DFT results

Q: What does rVV10 give for WSnS2Se2 (#160)?
A: The heat of formation is -0.29 eV/atom.

Task: estimate the HSE06 result for RbPbSbBr5Cl (P1) (remark: doubtful: the cells may differ in a second way, such as a distortion that only some of them made, so their differences needn't come from the stated change).
Answer: maximum phonon frequency at Γ (simulation cell) 226.8 cm-1 and mixing energy relative to RbPbSbCl6 and RbPbSbBr6 in the P312 structure -0.971 meV atom⁻¹